First-principles data

[BLYP] monoclinic hafnium titanium vanadium nitride HfTi5V2N4 (No. 6): density of states within about 0.4 eV of the Fermi level = 0.604 states/eV per atom
[r2SCAN+SOC] tetragonal intermetallic La2Rh2In (No. 127), (100) surface, film thickness 3.8 Å: surface energy = 1.00 J/m²